Crystal & System & Theory & Remark & d33,eff of a clamped film along the film normal [pm/V] \\
\hline
polar orthorhombic (Pca21) ZrO2 & (111) film at +2% biaxial strain, single domain, axis 1 the long one and 3 along the polarization as counted from fluorite & DFT-LDA & not checked against measurements & -0.52 \\
polar Pca2₁ HfO2 with cation-site fractions of 6.25% Y and 6.25% Ta & (001) layer strained biaxially by -2%, random alloy modelled by a single Hf28Y2Ta2O64 SQS, no domain walls, long axis as 1 and polarization direction as 3, fluorite taken as the nonpolar reference & r2SCAN+rVV10 & not checked against measurements & -1.98 \\
wurtzite GaN alloyed with In at 33.3% of the cation sites & (0001) thin film under -2% biaxial strain, one quasirandom Ga32In16N48 supercell, monodomain state & r²SCAN & the same calculation in r2SCAN+rVV10 missed its lab check & 1.82 \\
wurtzite AlN alloyed with In at 16.7% of the cation sites & (0001) thin film under +2% biaxial strain, one quasirandom Al40In8N48 supercell, monodomain state & r²SCAN & the same calculation in r2SCAN+rVV10 missed its lab check & 5.44 \\
Pca2₁ ZrO2 with 6.25% Ga on cation sites, compensated by vacancies on 1.56% of O sites & (111) layer strained biaxially by -1%, random alloy modelled by a single Zr30Ga2O63 SQS, no domain walls, long axis as 1 and polarization direction as 3, fluorite taken as the nonpolar reference & DFT-LDA & not checked against measurements; the polar phase is strongly distorted; functionals disagree widely & -13.65 \\
noncentrosymmetric orthorhombic Pca2₁ polymorph of Hf0.5Zr0.5O2 & (011) layer strained biaxially by -2%, random alloy modelled by a single Hf16Zr16O64 SQS, no domain walls, long axis as 1 and polarization direction as 3, fluorite taken as the nonpolar reference & GGA-PBEsol & not checked against measurements & -0.82 \\
wurtzite Al0.75Sc0.25N:O with 6.25% anion-site substitution and 2.08% of cation sites vacant for charge compensation & (0001) thin film under -3% biaxial strain, one quasirandom Al35Sc12N45O3 supercell, monodomain state & DFT-LDA & the same calculation in r2SCAN+rVV10 missed its lab check & 4.71 \\
wurtzite AlN with Y on 8.33% of the cation sites & (0001) film at +3% biaxial strain, one quasi-random Al44Y4N48 cell, single domain & r2SCAN+rVV10 & this method missed its lab check & 8.99 \\